Computed values

InSbF6 (C2/m), +3% [100] uniaxial strain | B3LYP | calculated bandgap 4.51 eV
CuSbAs (P213), under 1 GPa | hybrid DFT (HSE06) | calculated bandgap 0.00 eV
CrCu5 (P4/mmm) | DFT (PBEsol) (remark: not the ground state; doubtful) | calculated bandgap 0.00 eV
CO2 (carbon dioxide) (P42/mnm), under 1.5 GPa | optB88-vdW | calculated bandgap 6.60 eV